Within r²SCAN+D4, monoclinic C₅H₇S₂Cl [P2₁/m] is found to have a volume of 11.5 Å³ per atom.
trigonal Li₃PrAs₂ [P-3m1] was studied in DFT-HSE06 (remark: 4f levels left out), where its calculated band gap equals 0.50 eV.
Zr2CoAl3 [R-3m] was studied in DFT-r2SCAN, where its formation energy equals -0.55 eV per atom.
Within r²SCAN+U, tetragonal Cr₂AsO₆ [P4₂/mnm] is found to have a formation energy of -1.92 eV per atom.
Within DFT (LDA), Sr3Sc2Si3O12 [Ia-3d] (compare: mixture) is found to have a volume in LDA of 11.85 Å³ per atom and a formation energy in LDA of -3.517 eV per atom.
Within DFT-PBE, hexagonal LaZnTl [P6₃mc] is found to have a density of 8.52 g/cm³, an energy above competing phases of -10 meV/atom, a cohesive energy of 2.85 eV/atom and a states at Fermi level of 0.13 per eV per atom.
Within r²SCAN+rVV10, Cd3As2 [Cmcm] is found to have a density of 6.47 g/cm³, a cohesive energy of 2.14 eV/atom and a states at Fermi level of 0.003 per eV per atom. Experimentally, Cd3As2 (I41/acd) has a density of 6.21 g/cm³ (300 K).
rhombohedral RbNa₅As₂ [R-3m] was studied in r²SCAN+rVV10, where its magnetic moment equals 0.00 μB per atom.
orthorhombic Ba₂PtTiO₅ [Pmm2] was studied in DFT-HSE06, where its calculated band gap equals 1.60 eV.
Within r²SCAN+rVV10, monoclinic cesium tetraiodomercurate(II) [P2₁/m] is found to have a calculated band gap of 2.23 eV.
rhombohedral LiCrVTe₃ [R-3] was studied in r²SCAN+rVV10, where its density equals 5.96 g/cm³, its energy above competing phases equals 11 meV/atom and its cohesive energy equals 3.67 eV/atom.
NaCuO2 [C2/m] was studied in r²SCAN+rVV10, where its density equals 4.43 g/cm³, its energy above competing phases equals -87 meV/atom and its cohesive energy equals 3.93 eV/atom.
hexagonal Mn₂VS₃ [P6₃/mcm] was studied in r²SCAN+rVV10, where its magnetic moment equals 0.00 μB per atom.
monoclinic CsTiI₃ [C2/m] was studied in r²SCAN+U, where its formation energy equals -1.35 eV per atom.
triclinic RbLi₃TiO₄ [P-1] was studied in DFT-r2SCAN, where its magnetic moment equals 0.00 μB per atom.
Within DFT-r2SCAN, tetragonal Fe₄Rh₅ [P4/mmm] is found to have a calculated band gap of 0.00 eV.
Within DFT-r2SCAN, tetragonal CoFeN₂ [I-42d] is found to have a formation energy of 0.02 eV per atom.
Within r²SCAN+rVV10, tetragonal CsInI₂ [P4/mmm] is found to have a calculated band gap of 2.41 eV.
Within r²SCAN+rVV10, monoclinic Mg₆O₆S [P2] is found to have a formation energy of -2.73 eV per atom.
tetragonal rubidium cadmium bromide [I4/mcm] was studied in DFT-r2SCAN, where its density equals 4.46 g/cm³, its energy above competing phases equals 28 meV/atom and its cohesive energy equals 2.60 eV/atom. In experiments on RbCdBr3 (NH4CdCl3 type, Pnma), the density is 4.68 g/cm³.
monoclinic Ba₂Bi₄O₉ [Cm] was studied in DFT-r2SCAN, where its magnetic moment equals 0.00 μB per atom.
Within DFT-PBE, monoclinic Eu₂NbMoN₄ [P2/m] is found to have a formation energy of -0.95 eV per atom.
Within DFT-r2SCAN, triclinic Y₅Sc₃O₁₂ [P-1] is found to have a volume of 12.7 Å³ per atom.
ZnB2S4 [I-4] was studied in DFT-r2SCAN, where its density equals 3.25 g/cm³, its energy above competing phases equals 34 meV/atom and its cohesive energy equals 4.27 eV/atom.